Calculations on CH3C(CH2)CH3* → CH3C(CH)CH3* + H* on Ru(0001) with harmonic transition-state theory on optB88-vdW//rev-vdW-DF2 (remark: the same calculation in rev-vdW-DF2 missed its lab check on barriers) yield a log10 of the rate constant of the forward reaction in s⁻¹ at 200 °C of 11.0, a log10 of the rate constant of the forward reaction in s⁻¹ at 300 °C of 11.4, a log10 of the rate constant of the forward reaction in s⁻¹ at 400 °C of 11.7, a 300 °C reverse rate constant per site at unit coverages, log10(k/s⁻¹) of 7.8 and a reactive sticking coefficient at 300 °C (log10) of 0.0. Calculations on the reaction Rh(MeCp)(chd)* + H* → Rh(chd)* + MeCpH* on Rh(111) (MeCpH: 1-methylcyclopentadiene, chd: 1,3-cyclohexadiene) with harmonic transition-state theory on RPBE//rev-vdW-DF2 (remark: the saddle is only one stage's, and another may be higher; DFT didn't follow the whole path; the saddle is mainly another motion than the bond's breaking) yield a log10 of the forward reaction rate per site in s⁻¹ at unit coverages and 200 °C of 1.5, a log10 of the forward reaction rate per site in s⁻¹ at unit coverages and 300 °C of 3.4, a log10 of the forward reaction rate per site in s⁻¹ at unit coverages and 400 °C of 4.7 and a 300 °C reverse rate constant per site at unit coverages, log10(k/s⁻¹) of -5.3. Calculations on PtO* → Pt* + O* on Pt(111) with harmonic transition-state theory on RPBE//rev-vdW-DF2 (remark: the barrier may be far too high, as the path may not begin at the reactant's lowest pose) yield a log10 of the rate constant of the forward reaction in s⁻¹ at 200 °C of -0.5, a log10 of the rate constant of the forward reaction in s⁻¹ at 300 °C of 1.7, a log10 of the rate constant of the forward reaction in s⁻¹ at 400 °C of 3.3 and a 300 °C reverse rate constant per site at unit coverages, log10(k/s⁻¹) of 6.2. With harmonic transition-state theory on optB88-vdW//rev-vdW-DF2, we obtain for scission of chemisorbed CH3NCCH2 into adsorbed CH3N and adsorbed CH2C on CsCl-type RuSi(110) with Ru/Si termination (remark: the same calculation in rev-vdW-DF2 missed its lab check on barriers) a log10 of the rate constant of the forward reaction in s⁻¹ at 200 °C of 4.3, a log10 of the rate constant of the forward reaction in s⁻¹ at 300 °C of 6.0, a log10 of the rate constant of the forward reaction in s⁻¹ at 400 °C of 7.2, a 300 °C reverse rate constant per site at unit coverages, log10(k/s⁻¹) of 1.2 and a reactive sticking coefficient at 300 °C (log10) of 0.0.